Calculated properties

monoclinic CrF4 in P21/c, no. 14
functional: r²SCAN+U
ρ_calc: 3.49 g/cm³
experiment: CrF4 (amorphous): density = 2.89 g/cm³

RbGa3 in I-4m2
functional: DFT-PBE
ρ_calc: 4.70 g/cm³
signed distance to the hull of all other phases (positive above): -36 meV/atom
cohesive energy: 2.32 eV/atom